## C3H10Cd2N2Se2 in Cmc2_1, #36
r²SCAN+rVV10 shifted to the HSE06 gap results
direct absorption onset at α = 1 μm⁻¹: 3.40 eV
calculated excess of the optical onset over the energy gap: 0.00 eV
direct absorption onset at α = 10 μm⁻¹: 3.83 eV
direct absorption coefficient at 589 nm: 0.00 per μm
maximum theoretical PV efficiency for a 0.5-micrometer-thick absorber (direct absorption only): 1.7 %

## Li2BaGeSe2S2 in C2, #5
r²SCAN + spin-orbit coupling results
VB spin splitting: 4 meV
linear spin-splitting coefficient for holes: 0.09 eV Å
conduction-electron spin splitting: 0.00 meV
coefficient α of the linear-in-k spin splitting in the conduction band: 0.05 eV Å

## RhIrZnIn in F-43m, #216
DFT-r2SCAN results
unscreened Drude plasma energy: 6.03 eV
lowest plasmon frequency: 17.80 eV
absorptance averaged over the solar spectrum in the opaque limit: 42 %
VLT (10 nm film): 26 %
avg. Im ε_inter for λ from 800 to 2500 nm: 16

## Ba2RhSb in Amm2, #38
r²SCAN+rVV10 results
absorption cross section per unit volume of a small sphere in water from 400 to 700 nm: 20 μm²/μm³
absorption cross section per unit volume of a small sphere in water from 700 to 1350 nm: 3.4 μm²/μm³

## NpCm2N4 in Pbam, #55
DFT-r2SCAN results
electron DOS effective mass: 1.1 m_e
effective conduction band density of states (300 K): 2.9e+19 cm^-3
energy separation to the next conduction band of the same spin: 0.00 eV
energy separation to the opposite-spin conduction band minimum: 0.84 eV
effective mass of holes: 0.63 m_e
m_dh*: 0.88 m_e

## KPbMnCl6 in C2/c, #15
r²SCAN+U+rVV10 results
magnetic moment: 0.44 μ_B/atom

## SnAsN in P21/c
r²SCAN+rVV10 results
unscreened Drude plasma energy: 5.97 eV
lowest bare plasma energy over all polarisations: 0.06 eV
lowest plasmon frequency: 9.10 eV
localized surface plasmon resonance quality factor −ε_1/ε_2 at 633 nm: 0.07
absorptance averaged over the solar spectrum in the opaque limit: 45 %
VLT (10 nm film): 27 %

## Cs2Ag2BaCl6 in C2/m
r²SCAN+rVV10 results
hole effective mass along the b axis: 1.9 m_e
hole eff. mass (4° from [10−1]): 2.4 m_e
valence-band hole effective mass at an angle of 25° to the reciprocal axis c*: 9.8 m_e

## Pd6AuSb2 in C2/m
DFT-r2SCAN results
real relative permittivity (n² − k²) at 633 nm: -4.6
imaginary part of the relative permittivity at 633 nm: 15

## Sr2P3 in P2_1/c, #14
r²SCAN+rVV10 results
atomic volume: 24.5 A^3/atom

## Sr4Pt2Al3 in C2/m
DFT-r2SCAN results
reflectance at 450 nm: 44 %
reflectance at 550 nm: 54 %
reflectance at 633 nm: 62 %
reflectance at 650 nm: 62 %

## Sc4Pd3Zn2 in C2/m, #12
DFT-r2SCAN results
average QTAIM charge of Sc: 1.52 e
average QTAIM charge of Pd: -1.59 e
average QTAIM charge of Zn: -0.65 e

## Zr4AlSn in I422, #97
DFT-r2SCAN results
product of resistivity and electron mean free path along the least favourable axis: 18.3 ×10⁻¹⁶ Ω m²

## SrAu6Ge2 in C2/m, #12
DFT-HSE06 results
calculated band gap: 0.00 eV

## HfTiInC in P-3m1, #164
DFT-r2SCAN results
elastic stiffness C11: 296 GPa
elastic stiffness C12: 68.0 GPa
elastic stiffness C13: 61.2 GPa
elastic stiffness C33: 260 GPa
elastic stiffness C44: 90.1 GPa
elastic stiffness C14: -5.2 GPa

## Sr5Co2F16 in Ccce
r²SCAN+U results
d_NN(Co–F): 1.88 angstrom
d_NN(Sr–F): 2.44 angstrom

## RbLuMgSe3 in Cmcm, #63
r²SCAN+rVV10 results
m_e* along a: 0.25 m_e
b-axis electron effective mass: 1.1 m_e
effective electron mass in the c direction: 1.1 m_e

## CaLaCuGa in F-43m, #216
DFT-r2SCAN results
3d-projected local density of states at the Fermi level per eV per calcium atom: 0.38
5d-projected local density of states at the Fermi level per eV per lanthanum atom: 0.73
4f-projected local density of states at the Fermi level per eV per lanthanum atom: 0.14
3d-projected local density of states at the Fermi level per eV per copper atom: 0.15
4s-projected local density of states at the Fermi level per eV per gallium atom: 0.028
4p-projected local density of states at the Fermi level per eV per gallium atom: 1.19

## Cs4PaO5 in I4
r²SCAN+rVV10 results
formation energy: -2.29 eV/atom

## MnBrCl2 in C2/m
r²SCAN+U+rVV10 results
formation energy: -1.13 eV/atom

## Ba3Ge2Te6 in I4/mmm
r²SCAN+rVV10 results
d_NN(Ge–Te): 2.61 angstrom
d_NN(Ba–Te): 3.49 angstrom

## La5RhIn2 in Pbam, #55
DFT-r2SCAN results
CIELAB lightness L*: 79
a*: -2
CIELAB b*: 7
C*_ab: 7

## TaNb3Ga2B2 in P3m1, #156
DFT-r2SCAN results
average QTAIM charge of Ta: 1.24 e
average QTAIM charge of Nb: 1.17 e
average QTAIM charge of Ga: -0.70 e
average QTAIM charge of B: -1.68 e

## Cu3Mg2SbO6 in R-3c
DFT-r2SCAN results
Mg quadrupolar coupling constant C_Q (absolute value): 4.70 MHz
highest Mg NQR frequency: 1.41 MHz
electric field gradient (EFG) V_zz at antimony nuclei: 4.83 ×10²¹ V/m²
Sb quadrupolar asymmetry parameter η_Q: 0.00
Sb quadrupolar coupling constant C_Q (absolute value): 63.4 MHz
highest Sb NQR frequency: 19.0 MHz